First-principles data

Q: What does GGA-PBEsol give for tetragonal intermetallic FeCoPt6 [P4mm, no. 99]?
A: The formation enthalpy is -0.11 eV atom⁻¹.